According to DFT-r2SCAN, Tm2MgGe2 (space group P4/mbm) has a mean interband contribution to Im ε between 800 and 2500 nm of 17.2, an average C_abs/V of a small sphere in water (λ = 700–1350 nm) of 5.2 μm² per μm³ and an average C_abs/V of a small sphere in water (λ = 400–700 nm) of 11.2 μm² per μm³.

According to DFT-r2SCAN, La3Rh4P4 (space group Immm) has a mean interband contribution to Im ε between 800 and 2500 nm of 21.9, an average C_abs/V of a small sphere in water (λ = 700–1350 nm) of 5.3 μm² per μm³ and an average C_abs/V of a small sphere in water (λ = 400–700 nm) of 12.2 μm² per μm³.

According to DFT-r2SCAN, Zr2N (space group P4_2/mnm, #136) has a mean interband contribution to Im ε between 800 and 2500 nm of 23.1, an average C_abs/V of a small sphere in water (λ = 700–1350 nm) of 7.7 μm² per μm³ and an average C_abs/V of a small sphere in water (λ = 400–700 nm) of 16.4 μm² per μm³.

At the DFT-r2SCAN level, Ti4Ni4Si7 (space group I4/mmm, #139) shows a mean interband contribution to Im ε between 800 and 2500 nm of 35.5, an average C_abs/V of a small sphere in water (λ = 700–1350 nm) of 5.2 μm² per μm³ and an average C_abs/V of a small sphere in water (λ = 400–700 nm) of 14.8 μm² per μm³.

According to DFT-r2SCAN, KPd2Pb2 (space group I4/mmm) has a mean interband contribution to Im ε between 800 and 2500 nm of 13.6, an average C_abs/V of a small sphere in water (λ = 700–1350 nm) of 7.8 μm² per μm³ and an average C_abs/V of a small sphere in water (λ = 400–700 nm) of 24.6 μm² per μm³.

At the DFT-r2SCAN level, Ta5W3 (space group P4/mmm, #123) shows a mean interband contribution to Im ε between 800 and 2500 nm of 27.9, an average C_abs/V of a small sphere in water (λ = 700–1350 nm) of 5.8 μm² per μm³ and an average C_abs/V of a small sphere in water (λ = 400–700 nm) of 12.8 μm² per μm³.

At the DFT-r2SCAN level, Zr2NiGe2 (space group C2/m, #12) shows a mean interband contribution to Im ε between 800 and 2500 nm of 29.5, an average C_abs/V of a small sphere in water (λ = 700–1350 nm) of 5.0 μm² per μm³ and an average C_abs/V of a small sphere in water (λ = 400–700 nm) of 13.0 μm² per μm³.

According to DFT-r2SCAN, Cu3Cr3Te8 (space group R-3m, #166) has a mean interband contribution to Im ε between 800 and 2500 nm of 19.2, an average C_abs/V of a small sphere in water (λ = 700–1350 nm) of 10.04 μm² per μm³ and an average C_abs/V of a small sphere in water (λ = 400–700 nm) of 17.2 μm² per μm³.